am-HfO₂ with a surface F concentration of 6.7 at./nm², surface Hf atom (bonded to 4 O and 2 F; 3.4 Å below the surface's top heavy atom) / PBEsol ΔSCF on r2SCAN+rVV10 geometries (remark: its lab check passed, but had no case like this; one small patch, and a learned potential made the glass; the surface is metastable, as it has a lower form; its calibration, in a metal, may not carry over; less sure for a transition metal in a compound) / vacuum-referenced Hf 4f7/2 core-level binding energy calibrated against one experimental peak 22.39 eV